Simulation summary

crystal  space group  system  method  remark  result
alpha-quartz silica  P3₂21, No. 154  Ga_Si–Ge_Si, defect charge of -1  r²SCAN  -  average Bader charge of 2 Si atoms 3.5 Å from the defect center 3.25 e; Q_O (Bader, single atom at r = 3.7 Å from the defect centre) -1.63 e; Q_Si (Bader, single atom at r = 3.8 Å from the defect centre) 3.24 e; Q_Si (Bader, single atom at r = 3.9 Å from the defect centre) 3.25 e; Q_Si (Bader, single atom at r = 4.1 Å from the defect centre) 3.25 e; Q_O (Bader, single atom at r = 4.4 Å from the defect centre) -1.63 e
H–Si(100)(2×1) with one Si–H bond per dimer atom  -  surface Si atom (bonded to H and 2 Si, and to Cl of the adsorbate; level with the adsorbate-free surface's top heavy atom) beside reacted InCl3 (inserted into a surface Si-Si bond), coverage 0.85 × 10¹⁴ cm⁻²  r²SCAN on r²SCAN+rVV10 geometries  other products may be lower  initial-state Bader charge of Si (no core hole) 0.98 e; Bader charge on Si in the core-hole state, including the charge of the hole 0.12 e
amorphous Si₃N₄ with NH₂ and NH surface densities of 4.3 and 4.3 nm⁻², respectively  -  surface Si atom (bonded to 3 N, and to O of the adsorbate; 1.9 Å below the adsorbate-free surface's top heavy atom) beside adsorbed atomic O, coverage 0.86 × 10¹⁴ cm⁻²  r²SCAN on r²SCAN+rVV10 geometries  one small patch, and a learned potential made the glass; the surface is metastable, as it has a lower form; a bond of the surface opens  initial-state Bader charge of Si (no core hole) 3.08 e; Bader charge on Si in the core-hole state, including the charge of the hole 3.04 e